We ran r2SCAN on r2SCAN+rVV10 geometries on a surface Mo atom (bonded to 10 Mo, and to O of the adsorbate; level with the adsorbate-free surface's top heavy atom; one of 3 alike) beside intact adsorbed HCOOH on clean Mo(110) surface (surface coverage 0.89 nm⁻²) and found that its Bader charge of Mo (ground state) is 0.23 e and its Bader charge of Mo (with the core hole, counting its charge) is -0.20 e.